Calculated properties

compound	symmetry	case	expt.	method	remark	work function [eV]
rock-salt TiN	Fm-3m	(110) surface, 6.0 Å film	TiN (Fm-3m): work function 4.5 eV (approximate value)	rVV10	-	3.6
MgHg2	I4/mmm	(110) surface, 5.5 Å film	-	DFT (PBEsol)	-	3.4
(100)-oriented tetragonal Sc2Ni2Sn surface	P4/mbm	t_film = 7.0 Å	-	DFT-LDA	-	3.1
(11-20)-oriented WC-type MoN surface	-	t_film = 7.2 Å	MoN (phase not stated): work function 5.33 eV (capacitor top electrode material)	DFT (PBEsol)	-	4.4
Al	Fm-3m	(111) surface, 7.0 Å film	work function 4.25 eV (single crystal, (111) face, clean surface)	DFT (PBE)	-	3.9
(11-20)-oriented hexagonal HfVN2 surface	P-6m2	t_film = 7.3 Å	-	DFT (PBEsol)	-	3.9
CdCl2	-	In substituting for Cd in a sheet, x_In = 25%	-	PBEsol+D3	doubtful	5.2
TiTaSi4	-	thin (110)-oriented layer, with a thickness of about 8 Å, orientation given in the ordered crystal's own axes	-	r2SCAN meta-GGA	-	4.2